{"compound": "AgIn4", "space_group": "I4/m", "system": "(001) surface, 9.8 Å film", "method": "N12", "remark": "doubtful: the cells may differ in a second way, such as a distortion that only some of them made, so their differences needn't come from the stated change", "average DOS within approximately ±0.2 eV of the Fermi level [states/eV per atom]": 0.442}
{"compound": "Ag4TaNb3O12", "space_group": "Im-3m", "method": "SevenNet-l3i5 (machine-learned potential)", "ΔH_f [eV atom⁻¹]": -1.79}
{"compound": "SrVSbO6", "space_group": "Cm, no. 8", "method": "DFT-PBEsol", "remark": "doubtful: the cell and its end members may not have kept one structure", "ΔH_mix relative to SrV2O6 (C2/m) and SrSb2O6 (C2/m) [meV per atom]": 29.08}
{"compound": "Ni3Ag7Cu2Sn4", "space_group": "Pm", "system": "Au substituting for Cu (next to 4 Ag, 4 Ni and 4 Sn), 1 in 4", "method": "DFT-PBEsol", "average DOS within approximately ±0.4 eV of the Fermi level [states/eV per atom]": 0.436}